r2SCAN-L run on BaSrRhPb in R3m (remark: doubtful: it includes the strain energy of another functional's geometry) finished: ΔEf = -0.34 eV/atom
PBEsol run on Ba₂CdF₆ in I4/mmm finished: ΔEf = -3.25 eV/atom
PBEsol run on Ta₄ZnGaC₂ in P6̄m2 finished: ΔEf = -0.51 eV/atom
r2SCAN run on HfRh4In2Si in P4/mmm finished: ΔEf = -0.65 eV/atom